Simulation summary

DFT-r2SCAN run on BaPtSi₃ (I4mm, tetragonal) finished: permittivity at 633 nm (ε1) = -0.71, permittivity at 633 nm (ε2) = 11
DFT-r2SCAN run on Pd₅Pt₂Al (Pbam, orthorhombic) finished: permittivity at 633 nm (ε1) = -16, permittivity at 633 nm (ε2) = 21
DFT-r2SCAN run on LiTa₂Ru₃ (P4/mmm, tetragonal) finished: permittivity at 633 nm (ε1) = 15, permittivity at 633 nm (ε2) = 29
DFT-r2SCAN run on CaNi2Zn10 (Fmmm) finished: permittivity at 633 nm (ε1) = -10, permittivity at 633 nm (ε2) = 21
DFT-r2SCAN run on Bi₂InO₆ (P321, trigonal) finished: permittivity at 633 nm (ε1) = 3.6, permittivity at 633 nm (ε2) = 4.9
DFT-r2SCAN run on Ca₂Rh₄ZnSn₃ (P-4m2, tetragonal) finished: permittivity at 633 nm (ε1) = -6.6, permittivity at 633 nm (ε2) = 16
DFT-r2SCAN run on TaMnIrPt (Pmmm, orthorhombic) finished: permittivity at 633 nm (ε1) = 15, permittivity at 633 nm (ε2) = 26
DFT-r2SCAN run on CeAl₂Ge₂ (P-3m1, trigonal) finished: permittivity at 633 nm (ε1) = 10, permittivity at 633 nm (ε2) = 15
DFT-r2SCAN run on CaRh₄P₃ (P4/mmm, tetragonal) finished: permittivity at 633 nm (ε1) = 2.4, permittivity at 633 nm (ε2) = 20
DFT-r2SCAN run on Yb3Si5 (P-62m) finished: permittivity at 633 nm (ε1) = 5.4, permittivity at 633 nm (ε2) = 18
DFT-r2SCAN run on Sc₄Rh₂Pt (R-3m, rhombohedral) finished: permittivity at 633 nm (ε1) = -2.4, permittivity at 633 nm (ε2) = 20
DFT-r2SCAN run on Ni4Pt3 (Immm) finished: permittivity at 633 nm (ε1) = -17, permittivity at 633 nm (ε2) = 24
DFT-r2SCAN run on Sr₂PdIn₃ (P6₃/mmc, hexagonal) finished: permittivity at 633 nm (ε1) = -5.9, permittivity at 633 nm (ε2) = 12
DFT-r2SCAN run on Pt3Cu2Au (P-3m1) finished: permittivity at 633 nm (ε1) = -13, permittivity at 633 nm (ε2) = 18
DFT-r2SCAN run on Ba2Pd2Ag (C2/c) finished: permittivity at 633 nm (ε1) = 2.0, permittivity at 633 nm (ε2) = 13
DFT-r2SCAN run on CaAg₂Zn₃ (P6/mmm, hexagonal) finished: permittivity at 633 nm (ε1) = -13, permittivity at 633 nm (ε2) = 8.1
DFT-r2SCAN run on Sc2Ni3Si5 (Ibam) finished: permittivity at 633 nm (ε1) = 2.9, permittivity at 633 nm (ε2) = 20
DFT-r2SCAN run on W₃Cr (Fm-3m, cubic) finished: permittivity at 633 nm (ε1) = 5.6, permittivity at 633 nm (ε2) = 25
DFT-r2SCAN run on Ti8Zn2C3N3 (P-3m1) finished: permittivity at 633 nm (ε1) = 0.73, permittivity at 633 nm (ε2) = 18
DFT-r2SCAN run on YSc₂Al₂ (Cmcm, orthorhombic) finished: permittivity at 633 nm (ε1) = -0.35, permittivity at 633 nm (ε2) = 26
DFT-r2SCAN run on Ca₃La₃Pt₄ (Amm2, orthorhombic) finished: permittivity at 633 nm (ε1) = -4.1, permittivity at 633 nm (ε2) = 10
DFT-r2SCAN run on Mg₄Ag₃In (P4/mmm, tetragonal) finished: permittivity at 633 nm (ε1) = -29, permittivity at 633 nm (ε2) = 20
r²SCAN+rVV10 run on La₄AsTe₃ (Cmmm, orthorhombic) finished: permittivity at 633 nm (ε1) = 3.4, permittivity at 633 nm (ε2) = 2.4
DFT-r2SCAN run on thiospinel CuTi₂S₄ (Fd-3m, cubic) finished: permittivity at 633 nm (ε1) = 7.1, permittivity at 633 nm (ε2) = 9.4